Calculated properties

Task: estimate the HSE06 hybrid DFT result for the Ca$_\text{Hf}$–Ta$_\text{Hf}$ complex in m-hafnium dioxide (charge -2, spin 1/2, about C1 symmetry, nucleus: Ta with 7 O at 1.96 to 2.26 Å, part of the defect and with the most spin).
Answer: Voronoi spin population of the atom 0.668 electrons, site-projected net spin of s character (PAW sphere) 0.080 electrons, atomic p spin population ρ$_p$ (PAW sphere) 0.001 electrons, d-orbital spin population in the atom's PAW sphere 0.661 electrons and f-orbital spin population in the atom's PAW sphere 0.001 electrons

Q: What does DD-PBE0 on HSE06 geometries give for the Ti$_\text{Si}$–F$_\text{i}$ complex in 4H-carborundum (4H polytype, charge 0, spin 1/2, on the quasi-cubic site of Si, about Cs symmetry, nucleus: Ti with 1 F at 1.87 Å, 4 C at 1.99 to 2.20 Å and 3 Si at 2.53 to 2.58 Å, part of the defect and with the most spin) (remark: this charge is never the stable one)?
A: The Voronoi spin population of the atom is 0.603 electrons.